First-principles data

r2SCAN+D3(BJ) run on AlGa₂Se₃ (P-1, #2) finished: atomic volume = 25 Å^3/atom
r2SCAN run on Ca₄Bi₄O₈ICl₃ (Cm, #8) finished: atomic volume = 20 Å^3/atom
r2SCAN+D3(BJ) run on ZrPt2Se4Te2 (Cm) finished: atomic volume = 24 Å^3/atom
PET-OMat-S (machine-learned potential) run on Zn2Ge2SbP3 (C2) finished: atomic volume = 23 Å^3/atom